Relaxed structures from a DFT study of Mn substituting for Ru at the coincidence interface of RuAl(110) with Si-terminated 3C-SiC(111)

They can include metastable forms and reference structures, such as a clean host or a free molecule. Learned potentials proposed many of the starting structures, and made any amorphous part.

A slab (Al78C80MnRu77Si80, net moment 18.4 μB), relaxed in r2SCAN with the first 66 atoms held:
316
Lattice="-8.9482 8.4365 0 -5.9655 -12.6547 0 0 0 33.66" pbc="T T F"
Si -3.815 -3.89 14.043
Si -0.074 -0.059 14.044
Si -10.504 2.497 14.022
Si -5.266 -9.76 14.102
Si -7.515 -7.658 14.121
Si -4.512 -6.818 14.068
Si -9.772 -5.571 14.098
Si -6.78 -4.674 14.054
Si -11.979 -3.455 14.092
Si -9.026 -2.583 14.074
Si -6.049 -1.75 14.074
Si -3.044 -0.958 14.117
Si -11.249 -0.465 14.066
Si -8.294 0.38 14.081
Si -5.274 1.254 14.079
Si -2.323 2.077 14.072
Si -7.533 3.328 14.097
Si -4.564 4.195 14.066
Si -9.776 5.386 14.07
Si -6.815 6.277 14.053
C -4.012 -8.504 14.644
C -8.513 -4.281 14.636
C -10.742 -2.168 14.622
C -6.299 4.602 14.642
C -7.003 -9.369 14.675
C -9.242 -7.257 14.709
C -3.278 -5.556 14.661
C -11.516 -5.171 14.701
C -5.529 -3.414 14.696
C -2.553 -2.675 14.686
C -7.768 -1.312 14.749
C -4.812 -0.457 14.726
C -10.011 0.809 14.672
C -7.011 1.589 14.706
C -4.04 2.533 14.726
C -9.258 3.713 14.658
C -8.579 6.693 14.696
C -6.235 -6.356 14.803
C -13.73 -3.068 14.751
C -1.851 0.372 14.762
Ru -6.372 -0.106 16.366
Ru -6.388 -4.475 16.504
Ru -9.369 -4.341 16.546
Ru -3.488 -0.151 16.487
Ru -0.463 -0.214 16.475
Ru -9.481 -8.559 16.567
Ru -6.478 -8.618 16.611
Ru -12.351 -4.352 16.628
Ru -3.326 -4.41 16.563
Ru -9.439 -0.077 16.608
Al -11.008 1.851 16.601
Al -7.975 -6.51 16.725
Al -10.937 -6.439 16.668
Al -4.968 -2.362 16.663
Al -13.923 -2.303 16.742
Al -2.024 -2.256 16.685
Al -10.909 -2.214 16.676
Al -7.884 -2.237 16.699
Ru -12.575 -0.149 16.739
Al -7.847 1.945 16.654
Al -4.851 2.02 16.721
Ru -6.439 4.141 16.685
Al -7.944 6.161 16.658
Al -7.885 -10.7 16.758
Al -4.991 -6.472 16.762
Ru -9.382 3.953 16.754
Si -5.339 -9.698 6.505
Si -7.563 -7.614 6.515
Si -4.584 -6.766 6.507
Si -9.772 -5.515 6.517
Si -6.808 -4.664 6.516
Si -3.834 -3.817 6.506
Si -9.021 -2.558 6.513
Si -6.063 -1.708 6.511
Si -3.092 -0.867 6.513
Si -11.297 -0.418 6.504
Si -0.132 -0.043 6.511
Si -8.303 0.399 6.507
Si -5.321 1.244 6.514
Si -2.345 2.087 6.516
Si -10.546 2.509 6.502
Si -7.563 3.347 6.508
Si -4.578 4.192 6.516
Si -9.808 5.454 6.508
Si -6.838 6.282 6.512
Si -12.039 -3.396 6.847
C -7.061 -9.309 7.134
C -4.078 -8.465 7.125
C -9.296 -7.202 7.139
C -6.314 -6.358 7.133
C -3.33 -5.513 7.117
C -11.532 -5.099 7.099
C -8.546 -4.248 7.138
C -5.564 -3.402 7.128
C -13.779 -2.98 7.09
C -2.586 -2.559 7.128
C -10.78 -2.133 7.092
C -7.798 -1.292 7.132
C -4.819 -0.448 7.133
C -1.842 0.394 7.137
C -10.039 0.814 7.122
C -7.056 1.657 7.125
C -4.073 2.503 7.138
C -9.296 3.764 7.121
C -6.312 4.609 7.13
C -8.556 6.716 7.133
Si -7.054 -9.308 9.035
Si -4.073 -8.467 9.031
Si -9.286 -7.206 9.04
Si -6.306 -6.364 9.034
Si -3.326 -5.519 9.017
Si -8.535 -4.254 9.042
Si -5.557 -3.409 9.027
Si -2.584 -2.568 9.027
Si -7.787 -1.298 9.031
Si -4.814 -0.454 9.033
Si -1.84 0.385 9.036
Si -10.036 0.813 9.022
Si -7.051 1.653 9.026
Si -4.067 2.498 9.039
Si -9.293 3.756 9.022
Si -6.313 4.6 9.03
Si -8.556 6.705 9.037
Si -11.527 -5.102 9.063
Si -13.775 -2.983 9.057
Si -10.773 -2.138 9.06
C -6.554 -11.006 9.648
C -11.027 -6.79 9.648
C -5.057 -5.104 9.64
C -13.269 -4.681 9.646
C -2.077 -4.261 9.637
C -12.514 -1.731 9.645
C -9.525 -0.883 9.638
C -11.771 1.224 9.636
C -8.784 2.065 9.641
C -5.802 2.912 9.648
C -8.045 5.014 9.648
C -8.781 -8.896 9.663
C -5.802 -8.059 9.658
C -8.041 -5.947 9.661
C -10.275 -3.838 9.659
C -7.288 -2.992 9.653
C -4.313 -2.146 9.653
C -1.337 -1.307 9.658
C -6.545 -0.036 9.656
C -3.565 0.803 9.663
Si -5.049 -5.112 11.534
Si -2.075 -4.268 11.533
Si -9.524 -0.886 11.546
Si -11.764 1.212 11.536
Si -8.777 2.057 11.541
Si -5.798 2.916 11.547
Si -6.544 -11.003 11.555
Si -8.778 -8.89 11.566
Si -5.791 -8.066 11.566
Si -11.029 -6.793 11.555
Si -8.032 -5.955 11.563
Si -13.264 -4.684 11.552
Si -10.27 -3.843 11.574
Si -7.284 -2.996 11.551
Si -4.31 -2.155 11.552
Si -12.502 -1.735 11.56
Si -1.335 -1.32 11.558
Si -6.543 -0.034 11.558
Si -3.561 0.801 11.564
Si -8.044 5.002 11.55
C -3.81 -3.849 12.146
C -11.251 -0.473 12.144
C -10.515 2.471 12.134
C -5.283 -9.769 12.176
C -7.514 -7.635 12.196
C -4.548 -6.798 12.164
C -9.774 -5.544 12.182
C -6.777 -4.696 12.16
C -12.014 -3.436 12.172
C -9.008 -2.576 12.165
C -6.039 -1.73 12.176
C -3.068 -0.897 12.2
C -0.092 -0.046 12.161
C -8.276 0.367 12.166
C -5.286 1.23 12.178
C -2.311 2.06 12.175
C -7.528 3.307 12.17
C -4.55 4.178 12.154
C -9.775 5.424 12.16
C -6.809 6.278 12.154
Ru -6.446 -10.721 18.744
Al -7.958 -8.582 18.705
Ru -12.398 -6.479 18.742
Ru -3.459 -6.503 18.74
Ru -9.441 -6.444 18.727
Al -13.896 -4.379 18.743
Al -7.912 -4.358 18.679
Al -4.938 -4.377 18.68
Ru -9.408 -2.261 18.697
Ru -6.423 -2.257 18.67
Ru -12.411 -2.237 18.726
Ru -3.475 -2.237 18.7
Al -10.878 -0.156 18.735
Al -4.966 -0.153 18.696
Al -1.937 -0.174 18.719
Al -7.911 -0.146 18.703
Ru -3.438 1.927 18.744
Ru -9.437 2 18.668
Ru -6.419 1.955 18.694
Ru -9.422 6.145 18.677
Al -5.02 -8.593 18.825
Ru -6.463 -6.475 18.766
Al -10.939 -4.346 18.76
Al -10.989 4.079 18.793
Al -7.882 4.071 18.833
Al -4.902 4.068 18.751
Ru -9.412 -8.588 20.841
Al -10.91 -6.475 20.848
Ru -9.413 -4.357 20.835
Ru -6.44 -4.36 20.814
Ru -3.49 -4.368 20.842
Al -13.9 -2.259 20.848
Al -10.908 -2.256 20.829
Al -4.964 -2.25 20.836
Al -1.967 -2.271 20.823
Al -7.917 -2.249 20.826
Ru -3.444 -0.16 20.817
Ru -0.474 -0.165 20.838
Ru -9.424 -0.138 20.807
Ru -6.44 -0.148 20.814
Al -10.91 1.967 20.833
Al -7.928 1.961 20.825
Ru -9.428 4.066 20.848
Al -7.931 6.165 20.834
Al -7.928 -10.712 20.859
Ru -6.473 -8.594 20.867
Al -7.951 -6.467 20.851
Al -4.954 -6.484 20.855
Ru -12.412 -4.372 20.851
Ru -12.399 -0.146 20.858
Al -4.951 1.949 20.851
Ru -6.417 4.059 20.863
Al -4.955 -8.586 22.949
Al -13.9 -4.372 22.95
Al -10.911 -4.365 22.944
Al -7.924 -4.355 22.944
Ru -9.422 -2.259 22.943
Ru -3.459 -2.267 22.945
Al -4.911 -0.153 22.892
Al -7.968 -0.147 22.89
Ru -9.423 1.964 22.946
Al -10.921 4.066 22.941
Al -7.924 4.058 22.949
Ru -6.439 -10.703 22.963
Al -7.94 -8.589 22.97
Ru -12.405 -6.478 22.952
Ru -9.425 -6.473 22.964
Ru -6.449 -6.475 22.954
Ru -3.459 -6.478 22.959
Al -4.968 -4.361 22.951
Ru -12.403 -2.256 22.952
Ru -6.443 -2.21 23
Al -1.978 -0.156 22.956
Al -10.898 -0.147 22.954
Ru -6.439 1.912 23.003
Ru -3.457 1.959 22.956
Al -4.94 4.061 22.962
Ru -9.424 6.173 22.953
Ru -12.407 -4.362 25.044
Ru -9.439 -4.396 25.05
Ru -3.447 -4.397 25.044
Al -13.896 -2.26 25.048
Al -10.906 -2.255 25.049
Ru -0.471 -0.153 25.045
Ru -12.412 -0.147 25.043
Ru -9.435 4.097 25.046
Al -7.938 -10.7 25.057
Ru -9.409 -8.559 25.064
Ru -6.437 -8.592 25.054
Al -10.935 -6.486 25.061
Al -7.914 -6.468 25.063
Al -4.968 -6.477 25.052
Ru -6.444 -4.356 25.052
Al -7.996 -2.318 25.059
Al -4.889 -2.317 25.057
Al -1.983 -2.247 25.054
Ru -9.366 -0.153 25.055
Mn -6.441 -0.152 25.138
Ru -3.516 -0.15 25.058
Al -10.899 1.946 25.056
Al -7.994 2.015 25.059
Al -4.885 2.017 25.065
Ru -6.44 4.057 25.051
Al -7.917 6.178 25.051
Al -7.913 -8.569 27.146
Al -4.945 -8.573 27.131
Ru -9.425 -6.478 27.148
Ru -3.488 -6.448 27.141
Al -13.898 -4.38 27.127
Al -10.933 -4.387 27.136
Al -7.923 -4.32 27.133
Al -4.978 -4.305 27.128
Ru -12.416 -2.264 27.147
Ru -6.445 -2.098 27.061
Al -1.939 -0.166 27.126
Al -10.942 -0.134 27.123
Ru -6.44 1.793 27.061
Al -7.904 4.005 27.128
Al -4.964 4.016 27.136
Al -10.915 4.069 27.141
Ru -9.394 6.15 27.141
Ru -6.426 -10.689 27.152
Ru -12.41 -6.501 27.169
Ru -6.439 -6.453 27.173
Ru -9.478 -2.272 27.169
Ru -3.422 -2.27 27.171
Ru -9.461 1.971 27.17
Ru -3.404 1.97 27.175
Al -8.083 -0.154 27.278
Al -4.801 -0.149 27.281
